compound, space group, theory, result
IrPTe, "Pmn2_1, no. 31", DFT-PBEsol, arithmetic mean of the Voigt and Reuss shear moduli 91.50 GPa; Hill Young's modulus E_H 231.5 GPa; Poisson's ratio ν_H in the Hill approximation 0.265; polycrystalline longitudinal elastic wave velocity v_l 5.287 km/s; polycrystalline transverse sound velocity 2.989 km/s
Ag3CuSc4, "Im-3m, no. 229", PET-OMAD-S (machine-learned potential), arithmetic mean of the Voigt and Reuss shear moduli 33.92 GPa; Hill Young's modulus E_H 90.07 GPa; max. Γ phonon freq. (computed cell) 228.7 cm-1; ΔE_mix vs. Pm-3m ScAg and Pm-3m ScCu 19.54 meV per atom; Poisson's ratio ν_H in the Hill approximation 0.328; polycrystalline longitudinal elastic wave velocity v_l 4.583 km/s
K3La2TbS6, C2/m, DFT-r2SCAN, arithmetic mean of the Voigt and Reuss shear moduli 25.90 GPa; Hill Young's modulus E_H 64.42 GPa; max. Γ phonon freq. (computed cell) 254.9 cm-1; largest on-site spin moment 5.945 μB; ΔE_mix vs. R-3m KTbS2 and R-3m KLaS2 5.737 meV per atom; Poisson's ratio ν_H in the Hill approximation 0.244
AgLuSe3Sr, "C2/m, no. 12", PET-MAD-S 1.6 (machine-learned potential), arithmetic mean of the Voigt and Reuss shear moduli 24.96 GPa; Hill Young's modulus E_H 64.87 GPa; max. Γ phonon freq. (computed cell) 190.6 cm-1; Poisson's ratio ν_H in the Hill approximation 0.300; polycrystalline longitudinal elastic wave velocity v_l 3.645 km/s; polycrystalline transverse sound velocity 1.949 km/s
N3NbTiZr, "P3m1, no. 156", MACE-MPA-0 (machine-learned potential), arithmetic mean of the Voigt and Reuss shear moduli 115.0 GPa; Hill Young's modulus E_H 301.8 GPa; C11 411.6 GPa; C12 180.2 GPa; C13 215.8 GPa; C33 371.7 GPa
HgSSeZn, "Cc, no. 9", DFT-PBEsol, arithmetic mean of the Voigt and Reuss shear moduli 22.29 GPa; Hill Young's modulus E_H 59.83 GPa; max. Γ phonon freq. (computed cell) 307.6 cm-1; ΔE_mix vs. I-42d HgZnS2 and I-42d HgZnSe2 3.378 meV per atom; Poisson's ratio ν_H in the Hill approximation 0.342; polycrystalline longitudinal elastic wave velocity v_l 3.741 km/s
Ni2Pd7, "Fmmm, no. 69", EAM (force field), arithmetic mean of the Voigt and Reuss shear moduli 51.51 GPa; Hill Young's modulus E_H 141.3 GPa; max. Γ phonon freq. (computed cell) 210.7 cm-1; Poisson's ratio ν_H in the Hill approximation 0.371; polycrystalline longitudinal elastic wave velocity v_l 4.721 km/s; polycrystalline transverse sound velocity 2.135 km/s
NbWMo3, Cmcm, PET-OMat-S (machine-learned potential), arithmetic mean of the Voigt and Reuss shear moduli 106.6 GPa; Hill Young's modulus E_H 279.4 GPa; max. Γ phonon freq. (computed cell) 257.2 cm-1; ΔE_mix vs. I4/mmm W2Mo3 and I4/mmm Nb2Mo3 -21.42 meV per atom; Poisson's ratio ν_H in the Hill approximation 0.310; polycrystalline longitudinal elastic wave velocity v_l 5.804 km/s